compound & theory & ΔH$_r$(T = 298 K) [kJ/mol] \\
\hline
gas-phase proton-transfer reaction BBr$_2$NH$_2$ + NH$_3$ → BBr(NH$_2$)$_2$ + HBr & r²SCAN-D4//ωB97X-D3(BJ) & -25.7 \\